Calculated properties

CaMgSn2Al intermetallic (I-4m2, tetragonal) (on the lattice of CaMgGa2Al) was studied in optPBE-vdW, where its average DOS within approximately ±0.2 eV of the Fermi level equals 0.385 states/eV per atom. Ti4ZrFe5 (P4/mmm) (on the lattice of Hf4ZrFe5) was studied in LDA, where its average DOS within approximately ±0.2 eV of the Fermi level equals 0.553 states/eV per atom and its largest atomic spin magnetic moment equals 0.000 μ_B. MnAgCuAl intermetallic (F-43m, cubic) (-1% biaxial strain in the (001) plane) was studied in r2SCAN, where its average DOS within approximately ±0.2 eV of the Fermi level equals 0.334 states/eV per atom, its Fermi velocity averaged over the Fermi surface equals 8.295 10⁵ m/s, its spin polarisation near the Fermi level equals -21.32 %, its largest atomic spin magnetic moment equals 3.880 μ_B, its elastic strain energy equals 0.135 meV atom⁻¹ and its mean in-plane stress σ∥ (positive = tensile) equals -0.153 GPa. Within LDA, the strontium gold germanide SrAuGe2 (Cmcm, orthorhombic) is found to have an average DOS within approximately ±0.2 eV of the Fermi level of 0.380 states/eV per atom.